crystal & case & theory & product Mayer bond order (MBO) for the broken H–H bond & length of the newly formed Rh–H bond in the product [Å] & Rh–H Mayer bond order in the product (new bond) \\
\hline
gas-phase reaction of Rh(hfac)(CO)$_2$ with H$_2$ to give RhH$_2$(hfac)(CO)$_2$ & hfac: hexafluoroacetylacetonate & ωB97X-D3(BJ) & 0.00 & 1.54 & 0.90 \\